Compound & Space group & Functional & Remark & Calculated E$_g$ [eV] \\
\hline
spinel ZnSc$_2$O$_4$ & - & an optimally tuned hybrid with spin-orbit coupling & - & 5.7 \\
Ag$_5$In$_2$Cl$_{12}$ & C2/m & HSEsol & - & 0.0 \\
sodium hexabromorhenate & R$\bar{3}$ & HSE & - & 2.8 \\
Ca10InNb5O24 & P-1 & G0W0 with spin-orbit coupling & - & 5.3 \\
bismuth(III) sulfate & C2/c & HSE & - & 6.0 \\
Cu$_5$Zn$_2$Si & I4/mmm & r²SCAN & - & 0.0 \\
BaPd$_2$Sn & Pmmn & GGA-PBEsol & - & 0.0 \\
CaZrTi$_2$O$_7$ & P$\bar{1}$ & HSE & - & 4.7 \\
Sm$_2$MgSe$_4$ & Fd$\bar{3}$m & r²SCAN & 4f levels left out & 1.6 \\
Cu2HgSnTe3S & Cm & HSEsol & - & 0.4 \\
MgHgS$_2$ & I$\bar{4}$2d & HSEsol & - & 2.2 \\
Cu2InGaTeS3 & P1 & HSE & - & 1.4 \\
Ca$_2$InSbN$_4$ & Pmn2$_1$ & DD-r2SCANH with spin-orbit coupling & - & 2.4 \\
Hg$_3$BeTe$_4$ & I$\bar{4}$2m & HSE & - & 0.8 \\
CdAlSbTe & Pca2$_1$ & HSE06 with spin-orbit coupling & - & 1.6 \\
Ga$_2$VO$_4$ & Imma & r2SCANh & - & 0.3 \\